Computed values

| crystal | symmetry | case | functional | result |
|---|---|---|---|---|
| Hf$_6$Zr$_2$Mn | P$\bar{6}$2m, #189 | - | GGA-PBEsol | density of states N(E) averaged over approximately E$_F$ ± 0.4 eV 1.137 states/eV per atom |
| SrVNiAs$_2$ | I$\bar{4}$m2, #119 | point defect v$_{\mathrm{Ni}}^{0}$, simulation box of 25 atoms | r2SCAN+rVV10 | density of states N(E) averaged over approximately E$_F$ ± 0.4 eV 0.467 states/eV per atom; spin polarization around the Fermi energy 48.48 %; net spin magnetisation per cell 5.151 Bohr magnetons; maximum spin magnetic moment on a single atom 1.534 Bohr magnetons |